With r2SCAN meta-GGA, we obtain for GdPdPb in P-62m a computed energy band gap of 0.00 eV.

With r2SCAN meta-GGA, we obtain for TiAl2Si in I4/mmm a volume of 14.8 Å^3/atom.